Simulation summary

## alpha-GaN, manganese substitutional on gallium next to a scandium substitutional on gallium, charge -1, spin 5/2, about Cs symmetry
PBEsol on HSE06 geometries results
net unpaired spin on all gallium atoms combined: 0.17 electrons
net unpaired spin on all manganese atoms combined: 4.31 electrons
net unpaired spin on all nitrogen atoms combined: 0.48 electrons
net unpaired spin on all scandium atoms combined: 0.04 electrons